{"formula": "Na2H4BO4Cl", "sg": "P4/nmm", "case": "Br substituting for Cl, 1 in 4", "xc": "r²SCAN", "substitutional energy [eV]": 0.53}
{"formula": "W₃NbC₄", "sg": "Fmm2", "xc": "r²SCAN", "electronic DOS in a window of about ±0.4 eV centered on the Fermi energy [states/eV per atom]": 0.359, "excess enthalpy over a mechanical mixture of P6̄m2 WC and P6̄m2 NbC [meV atom⁻¹]": 8.330}
{"formula": "RhZnLaGe₂", "sg": "I4̄m2", "case": "(100) surface plane, thickness t = 4.2 Å", "xc": "HSE", "WF [eV]": 3.59}
{"formula": "Fe₄ZrSi₂", "sg": "P4₂/mnm", "case": "(100) surface plane, thickness t = 6.8 Å", "xc": "GGA-PBEsol", "calculated VBM–CBM gap [eV]": 0.00}
{"formula": "Mg2Cd3Te5", "sg": "I-4m2", "xc": "MACE-MPA-0 (machine-learned potential)", "atomic volume [Å3/atom]": 36.0}
{"formula": "CoCu3Al6", "sg": "P3m1", "case": "(11-20) surface, 6.1 Å film", "xc": "WC", "electronic DOS in a window of about ±0.2 eV centered on the Fermi energy [states/eV per atom]": 0.402}
{"formula": "CeRbSe₂", "sg": "R3̄m", "case": "(112̄0) surface plane, thickness t = 4.3 Å", "xc": "HSE", "calculated VBM–CBM gap [eV]": 3.06}
{"formula": "V₅Ti", "sg": "Cmmm", "case": "(100) surface plane, thickness t = 6.4 Å", "xc": "HSE", "remark": "doubtful: it includes the strain energy of another functional's geometry", "surface energy γ [J/m²]": 2.50}
{"formula": "Ni₈Nb", "sg": "I4/mmm", "case": "(100) surface plane, thickness t = 11.2 Å", "xc": "r²SCAN", "remark": "doubtful", "surface energy γ [J/m²]": 2.51}
{"formula": "Ni₂SnSeS₂", "sg": "C2/m", "xc": "r²SCAN", "formation energy from the elements [eV/atom]": -0.38}
{"formula": "Ga₄In₃P₆As", "sg": "Cm", "case": "neutral vacancy on the In sublattice (site 3 of 3), 28 atoms/cell", "xc": "GGA-PBEsol", "remark": "doubtful: the moment doesn't fit the electron count, so bands are partly filled on this k-mesh", "calculated widest DOS gap near the Fermi level E_F [eV]": 0.803, "calculated energy gap between occupied and unoccupied states [eV]": 0.000}
{"formula": "RuY₈", "sg": "P6̄2m", "case": "neutral vacancy on the Y sublattice (13-fold site), 27-atom simulation cell, Y-rich chemical potentials", "xc": "SCAN+rVV10", "remark": "doubtful: it includes the strain energy of another functional's geometry", "formation energy [eV]": 1.90}